DFT results

La₂Ni₂I in P6₃/mmc by r2SCAN+rVV10 => volume 25.6 Å³ per atom